At the DFT (r2SCAN) level, K2LiMn3F12 (space group C2/m) shows a magnetic moment of 0.22 μ_B/atom. According to DFT (PBEsol), full-Heusler MnRu$_2$Si (under biaxial strain of +1.5% in the (001) plane) has a magnetic moment of 0.75 μ_B/atom. According to WC, cubic FePd$_2$Pt (space group Fm-3m) (under 6 GPa pressure) has a magnetic moment of 0.95 μ_B/atom. At the DFT (PBEsol) level, monoclinic Mn$_5$Se$_8$ (space group C2/m) shows a magnetic moment of 0.17 μ_B/atom. At the DFT (PBEsol) level, monoclinic ordered Zr$_{0.5}$Ti$_{0.5}$Cu (space group Cm) shows a magnetic moment of 0.04 μ_B/atom. At the DFT (LDA) level, orthorhombic BCoNi (space group Fmmm) (under 16 GPa pressure) shows a magnetic moment of 0.18 μ_B/atom. At the DFT (PBEsol) level, L12 MnNi$_3$ (space group Pm-3m) shows a magnetic moment of 1.13 μ_B/atom. Measurements on it find a saturation moment per atom of 1.1 μB (Cu3Au type, 0 K, ordered). At the DFT (r2SCAN) level, MnB4 (space group Immm) (spins ferromagnetic) shows a magnetic moment of 0.13 μ_B/atom.